Calculated properties

* MoSi2-type Ti2Pd in No. 139, Ge_Ti center, 1 in 18: GGA-PBEsol N(E) within ~0.4 eV of EF 0.802 states/eV per atom